We ran transition-state theory on optB88-vdW//r2SCAN+rVV10 on WOCl4 adsorbed on a full inhibitor layer of aniline (bound by aniline → C6H6N* + ½ H2; 4.5 per nm²) on bare (100) face of TiN (1.78 nm² cell) (remark: not checked against measurements; the adsorbed precursor is ionized, so this holds only at about one per cell; with estimated vibrations) and found that its Arrhenius activation energy of molecular desorption (400 °C) is 0.87 eV, its log10 of the rate constant of molecular desorption in s⁻¹ (250 °C) is 8.3, its log10 of the rate constant of molecular desorption in s⁻¹ (400 °C) is 10.2 and its log10 of the rate constant of molecular desorption in s⁻¹ (550 °C) is 11.4.